At the DFT-PBEsol level, YAgTe2 (1 0 0) (space group P-421m) (film 17.3 angstroms in thickness) shows an E_vac − E_CBM of 4.62 eV. According to DFT-PBE, the (010) surface of β-TaNO (space group P21/c) (7.6 Å film) has an E_vac − E_CBM of 2.61 eV. According to rev-vdW-DF2, a sheet of PtS2 (space group P-3m1) (3 layers) has an E_vac − E_CBM of 4.92 eV. At the r2SCAN+rVV10 level, a sheet of Hf3ZrS2Se4Te2 shows an E_vac − E_CBM of 4.90 eV. According to DFT-PBEsol, Ge5S2Te3 (0 1 0) (space group Cm) (film 8.0 angstroms in thickness) has an E_vac − E_CBM of 4.11 eV. According to DFT-HSE06, copper aluminum ditelluride (1 1 0) (space group I-42d) (film 4.2 angstroms in thickness) has an E_vac − E_CBM of 3.48 eV. According to DFT-HSE06, rock salt cesium bromide (0 0 1) (film 10.8 angstroms in thickness) has an E_vac − E_CBM of 1.10 eV. At the DFT-r2SCAN level, an atomically thin sheet of GeSb2S2Te2 (space group R3m) (2 ML) (remark: doubtful) shows an E_vac − E_CBM of 6.28 eV. According to PBE+D3(BJ), CuPt-type Ga2AsSb (11-20) (film 10.4 angstroms in thickness) has an E_vac − E_CBM of 4.16 eV. At the DFT-PBEsol level, CdZnS2 (11-20) (space group P3m1) (film 5.9 angstroms in thickness) shows an E_vac − E_CBM of 3.83 eV. At the PBE+D3(BJ) level, MgZnO2 (11-20) (space group P3m1) (film 9.9 angstroms in thickness) shows an E_vac − E_CBM of 3.71 eV. According to DFT-PBEsol, the (0001) surface of α-quartz SiO2 (space group P3221) (7.3 Å film) has an E_vac − E_CBM of 4.87 eV. Measurements on SiO2 (phase not stated) find an electron affinity of 0.9 eV. According to PBE+D3(BJ), an atomically thin sheet of ZrPtSe4 (space group P2/m) (2 ML) (remark: doubtful: the cells may differ in a second way, such as a distortion that only some of them made, so their differences needn't come from the stated change) has an E_vac − E_CBM of 4.78 eV. According to DFT (LDA), a sheet of 1T-SnSe2 (space group P-3m1) (2 layers) has an E_vac − E_CBM of 5.52 eV. As measured, SnSe2 (P-3m1) has an electron affinity of 5.18 eV (n-type). According to r2SCAN+rVV10, an atomically thin sheet of WMoSe3Te (remark: doubtful) has an E_vac − E_CBM of 4.04 eV. At the HSE06@PBE level, rutile hafnium oxide (1 0 0) (film 4.9 angstroms in thickness) shows an E_vac − E_CBM of 3.01 eV. Experiment gives HfO2 (phase not stated) an electron affinity of 2.7 eV.